{"compound": "Nb3VO10", "space_group": "Pm, #6", "method": "SCAN+rVV10", "remark": "doubtful: the cell and its end members may not have kept one structure", "energy of mixing from V2O5 and Nb2O5 in the P21/m structure [meV/atom]": 27.46}